Calculated properties

clean NiSi(010) surface (indexed in Pnma with b as the shortest axis), surface Ni atom (bonded to 5 Si, and to Ta of the adsorbate; level with the adsorbate-free surface's top heavy atom) beside reacted Ta(NMe2)5 (split into C8H24N4Ta (on Ni and Si) and C2H6N (on Ni and Si)), adsorbate coverage of 0.44 per nm²
functional: r2SCAN on r2SCAN+rVV10 geometries
remark: the thin slab distorts; the surface is metastable, as it has a lower form; other products may be lower
ground-state Bader charge of Ni: -0.46 e
final-state Bader charge of Ni, including the core-hole charge: -0.10 e